Calculated properties

Within hybrid DFT (HSE06), substitutional Cl on the Se site (Cl_{Se}) in tetragonal Cu2CdGeSe4 (on 1 of 16 sublattice sites) is found to have a theoretical highest occupied to lowest unoccupied eigenvalue gap of 0.503 eV, a cell spin magnetic moment of 1 μB and a highest spin magnetic moment among all atomic sites of 0.205 μB. Within r2SCAN+D3(BJ), substitutional S on the P site (S_{P}) (4-fold site) in hexagonal Ca2AgZn2P3 [P63/mmc, hexagonal] (on 1 of 18 sublattice sites) is found to have a theoretical highest occupied to lowest unoccupied eigenvalue gap of 0.000 eV.